Computed values

compound, space group, functional, result, experiment
tetragonal NaLaGeO₄, "P4/nmm, No. 129", DFT-r2SCAN, density 5.586 g/cm³; mean distance to the nearest neighbour 2.062 Å; lattice constant a 3.585 Å; mean distance from the Ge site to its 5 nearest neighbours 1.855 Å, -
hexagonal In₃BO₃, "P6₃/m, No. 176", DFT-r2SCAN, density 5.583 g/cm³; mean distance to the nearest neighbour 1.757 Å; lattice constant a 8.740 Å; lattice constant c 3.626 Å; mean distance from the In site to its 3 nearest neighbours 2.427 Å, -
rhombohedral Sc₂S₃ (scandium sesquisulfide), "R3̄, No. 148", DFT-r2SCAN, density 2.842 g/cm³; mean distance to the nearest neighbour 2.549 Å; lattice constant a 6.424 Å; lattice constant c 18.25 Å; mean distance from the S site to its 4 nearest neighbours 2.587 Å, Sc2S3 (Fddd): density 2.91 g/cm³
tetragonal Ta₅MoPt₂, "P4̄m2, No. 115", DFT-PBEsol, density 17.34 g/cm³; mean distance to the nearest neighbour 2.619 Å; lattice constant a 5.120 Å; lattice constant c 5.080 Å; mean distance from Mo to its 14 nearest neighbours 2.968 Å; mean distance from Ta to its 14 nearest neighbours 2.968 Å, -